DFT results

r2SCAN on HSE06 geometries predicts that technetium substituting for hafnium in monoclinic hafnia (P21/c, No. 14) (charge 0, spin 3/2, about C1 symmetry, nucleus: O with 1 Tc at 2.13 Å and 3 Hf at 2.15 to 2.27 Å, 2.13 Å from the atom with the most spin) (remark: in a test radical the isotropic part was over 25% off the all-electron value) has an isotropic part of the ¹⁷O hyperfine tensor of -5.78 MHz and an anisotropic ¹⁷O hyperfine coupling constant b (A∥ = a + 2b) of 1.72 MHz.

PBEsol on HSE06 geometries predicts that Cd$_{Al}$ in sapphire (Al$_2$O$_3$) (charge 0, spin 1/2, about C1 symmetry, nucleus: O with 3 Al at 1.81 to 1.93 Å and 1 Cd at 2.06 Å, 2.99 Å from the atom with the most spin) has an isotropic part of the ¹⁷O hyperfine tensor of -2.67 MHz, an anisotropic ¹⁷O hyperfine coupling constant b (A∥ = a + 2b) of -10.2 MHz, a nuclear quadrupole coupling constant of ¹⁷O of 1.99 MHz and a spin density integrated over the atom's Voronoi cell of 0.060 electrons.